C1 Ge2 Pt3 Zr3 in I-4m2; PET-OMAD-S (machine-learned potential); frequency of the lowest Γ-point optical mode (negative values denote imaginary frequencies) 35.22 cm-1
Al5 As1 P4 in I-4, at 1.5 GPa; GGA-PBEsol; frequency of the lowest Γ-point optical mode (negative values denote imaginary frequencies) 131.9 cm-1; orientation-averaged phonon thermal conductivity at 300 K 38.05 W/mK; basal-plane (⊥ c) lattice thermal conductivity at T = 300 K 38.19 W/mK; lattice contribution to the c-axis thermal conductivity at 300 K 37.78 W/mK; isotropic average of the lattice thermal conductivity tensor at 300 K in the absence of isotopic disorder 38.05 W/mK
In1 Se2 V1 in P-6m2, +2.25% shear strain between [0001] and [1-100]; r²SCAN; frequency of the lowest Γ-point optical mode (negative values denote imaginary frequencies) 22.68 cm-1
Ni1 P1 Pd1 in P-62m; SevenNet-0 (machine-learned potential); frequency of the lowest Γ-point optical mode (negative values denote imaginary frequencies) 12.45 cm-1